scalar-relativistic r2SCAN run on isolated neutral Mg–Au atom pair, most stable electronic state found, plus sign indicates excess positive charge on the Au side finished: dipole moment (1.2 Å apart) = -0.59 D, dipole moment (1.3 Å apart) = -0.90 D, dipole moment (1.4 Å apart) = -0.80 D, dipole moment (1.5 Å apart) = -0.70 D, dipole moment (1.6 Å apart) = -0.66 D, dipole moment (1.8 Å apart) = -0.78 D
ωB97M-V without VV10//ωB97X-D3(BJ) run on gaseous Ti(O)H, name: hydridooxotitanium finished: dipole moment = 5.14 D
ωB97M-V without VV10//ωB97X-D3(BJ) run on gaseous InMe2(PH3), name: dimethyl(phosphine)indium finished: dipole moment = 2.94 D
PBE0-D3(BJ) run on gaseous SeH(OiPr) finished: dipole moment = 1.50 D, HOMO energy = -6.70 eV, calculated HOMO-LUMO gap = 5.65 eV, zero-point energy = 277.7 kJ/mol, standard entropy at 298 K = 354 J/(mol K), harmonic wavenumber of the strongest infrared band = 1144 cm-1
scalar-relativistic r2SCAN run on isolated neutral Zn–Xe atom pair, most stable electronic state found, plus sign indicates excess positive charge on the Xe side finished: dipole moment (0.7 Å apart) = 2.82 D, dipole moment (0.8 Å apart) = 0.84 D, dipole moment (0.9 Å apart) = 1.78 D, dipole moment (1 Å apart) = 3.04 D, dipole moment (1.1 Å apart) = 3.95 D, dipole moment (1.2 Å apart) = 4.50 D
ωB97M-V without VV10//ωB97X-D3(BJ) run on gaseous CuCl(NH2), name: amidochlorocopper finished: dipole moment = 5.30 D
ωB97M-V without VV10//ωB97X-D3(BJ) run on gaseous InMe(dmae), name: (2-dimethylaminoethoxo)(methyl)indium finished: dipole moment = 4.54 D
PBE0-D3(BJ) run on gaseous GeH2(NMe3) finished: dipole moment = 4.64 D, HOMO energy = -5.50 eV, calculated HOMO-LUMO gap = 5.05 eV, zero-point energy = 360.3 kJ/mol, standard entropy at 298 K = 357 J/(mol K), harmonic wavenumber of the strongest infrared band = 1856 cm-1
ωB97M-V without VV10//ωB97X-D3(BJ) run on gaseous CCl2Br, name: bromodichloromethyl radical finished: dipole moment = 0.19 D
PBE0-D3(BJ) run on gaseous GeH3(nPr) finished: dipole moment = 0.86 D, HOMO energy = -8.25 eV, calculated HOMO-LUMO gap = 8.05 eV, zero-point energy = 306.9 kJ/mol, standard entropy at 298 K = 341 J/(mol K), harmonic wavenumber of the strongest infrared band = 2135 cm-1
ωB97X-D3(BJ) run on gaseous MoO(CH2SiH2CH2SiH2F)F3 finished: dipole moment = 1.56 D
ωB97M-V without VV10//ωB97X-D3(BJ) run on gaseous Zn(CH2SiMe3)Cl, name: chloro(trimethylsilylmethyl)zinc finished: dipole moment = 2.80 D
rev-vdW-DF2 run on gaseous Ga(C17H32N3)(Me)2 (C17H32N3 has SMILES CCN(CC)C(=NC1CCCCC1)[N-]C1CCCCC1), from the crystal with space group C2/c, 2 formula units per primitive cell, hypothetical packing copied from the Al analogue finished: dipole moment = 3.79 D, mean Ga-N bond length = 2.037 Å, mean Ga-C bond length = 1.978 Å
scalar-relativistic r2SCAN run on isolated neutral Ne–Co atom pair, most stable electronic state found, plus sign indicates excess positive charge on the Co side finished: dipole moment (1 Å apart) = -2.34 D, dipole moment (1.1 Å apart) = -1.97 D, dipole moment (1.2 Å apart) = -1.95 D, dipole moment (1.3 Å apart) = -1.85 D, dipole moment (1.4 Å apart) = -1.93 D, dipole moment (1.5 Å apart) = -3.07 D
ωB97M-V without VV10//ωB97X-D3(BJ) run on gaseous SiF3(OSiMe3), name: trifluoro(trimethylsiloxy)silane finished: dipole moment = 2.95 D
PBE0-D3(BJ) run on gaseous Ru(C2Me2)(CO)4, C2Me2: 2-butyne finished: dipole moment = 2.30 D, HOMO energy = -6.57 eV, calculated HOMO-LUMO gap = 5.39 eV, zero-point energy = 313.5 kJ/mol, standard entropy at 298 K = 520 J/(mol K), harmonic wavenumber of the strongest infrared band = 2119 cm-1
ωB97M-V without VV10//ωB97X-D3(BJ) run on gaseous CuF, name: copper monofluoride finished: dipole moment = 5.33 D
PBE0-D3(BJ) run on gaseous GeMe4 finished: dipole moment = 0.00 D, HOMO energy = -8.04 eV, calculated HOMO-LUMO gap = 7.77 eV, zero-point energy = 383.7 kJ/mol, standard entropy at 298 K = 376 J/(mol K), harmonic wavenumber of the strongest infrared band = 839 cm-1
PBE0-D3(BJ) run on gaseous Ti(nPr)(OMe)3 finished: dipole moment = 1.79 D, HOMO energy = -6.71 eV, calculated HOMO-LUMO gap = 6.23 eV, zero-point energy = 570.6 kJ/mol, standard entropy at 298 K = 557 J/(mol K), harmonic wavenumber of the strongest infrared band = 1205 cm-1
PBE0-D3(BJ) run on gaseous BFCl2 finished: dipole moment = 0.29 D, HOMO energy = -9.45 eV, calculated HOMO-LUMO gap = 8.34 eV, zero-point energy = 24.3 kJ/mol, standard entropy at 298 K = 287 J/(mol K), harmonic wavenumber of the strongest infrared band = 1005 cm-1
PBE0-D3(BJ) run on gaseous BEt2 finished: dipole moment = 1.13 D, HOMO energy = -4.95 eV, calculated HOMO-LUMO gap = 3.96 eV, zero-point energy = 344.8 kJ/mol, standard entropy at 298 K = 351 J/(mol K), harmonic wavenumber of the strongest infrared band = 3048 cm-1
PBE0-D3(BJ) run on gaseous AlMe2(NEtMe) finished: dipole moment = 0.22 D, HOMO energy = -6.13 eV, calculated HOMO-LUMO gap = 5.76 eV, zero-point energy = 477.3 kJ/mol, standard entropy at 298 K = 441 J/(mol K), harmonic wavenumber of the strongest infrared band = 1224 cm-1
ωB97X-D3(BJ) run on gaseous Rh(CH2CHCH2)(SiH2Cl)Cl(CO)2 (remark: a species has a lower, rearranged form) finished: dipole moment = 4.70 D
ωB97M-V without VV10//ωB97X-D3(BJ) run on gaseous ZnHMe, name: hydrido(methyl)zinc finished: dipole moment = 0.46 D
scalar-relativistic r2SCAN run on isolated neutral Ne–Cl atom pair, most stable electronic state found, plus sign indicates excess positive charge on the Cl side finished: dipole moment (1.5 Å apart) = -2.58 D, dipole moment (1.6 Å apart) = -2.17 D, dipole moment (1.8 Å apart) = -1.47 D, dipole moment (2 Å apart) = -0.96 D, dipole moment (2.2 Å apart) = -0.60 D, dipole moment (2.4 Å apart) = -0.37 D
scalar-relativistic r2SCAN run on isolated neutral Sr–Bi atom pair, most stable electronic state found, plus sign indicates excess positive charge on the Bi side finished: dipole moment (0.35 Å apart) = -3.29 D, dipole moment (0.4 Å apart) = -2.61 D, dipole moment (0.45 Å apart) = -0.52 D, dipole moment (0.5 Å apart) = -1.76 D, dipole moment (0.6 Å apart) = -4.01 D, dipole moment (0.7 Å apart) = -4.68 D
scalar-relativistic r2SCAN run on an isolated pair of neutral Rb and Te atoms, lowest electronic state found, positive if the Te end is positive finished: dipole moment (0.3 Å apart) = -2.26 D, dipole moment (0.35 Å apart) = -3.39 D, dipole moment (0.4 Å apart) = -2.62 D, dipole moment (0.45 Å apart) = -0.58 D, dipole moment (0.5 Å apart) = -2.43 D, dipole moment (0.6 Å apart) = -2.57 D
rev-vdW-DF2 run on gaseous Al(acac)3, from the crystal with space group P21/c, 4 formula units per primitive cell finished: dipole moment = 0.03 D, lowest harmonic wavenumber = 8 cm-1, mean Al-O bond length = 1.895 Å
ωB97M-V without VV10//ωB97X-D3(BJ) run on gaseous Al(NCO)2, name: bis(isocyanato)aluminium finished: dipole moment = 2.03 D
scalar-relativistic r2SCAN run on isolated neutral Ne–In atom pair, most stable electronic state found, plus sign indicates excess positive charge on the In side finished: dipole moment (1.1 Å apart) = -4.36 D, dipole moment (1.2 Å apart) = -3.97 D, dipole moment (1.3 Å apart) = -3.70 D, dipole moment (1.4 Å apart) = -3.46 D, dipole moment (1.5 Å apart) = -3.22 D, dipole moment (1.6 Å apart) = -2.97 D
PBE0-D3(BJ) run on gaseous [Ti(NHMe)4]2 finished: dipole moment = 1.42 D, HOMO energy = -5.86 eV, calculated HOMO-LUMO gap = 4.69 eV, zero-point energy = 1141.0 kJ/mol, standard entropy at 298 K = 776 J/(mol K), harmonic wavenumber of the strongest infrared band = 2977 cm-1
ωB97M-V without VV10//ωB97X-D3(BJ) run on gaseous NbI, name: niobium monoiodide finished: dipole moment = 4.48 D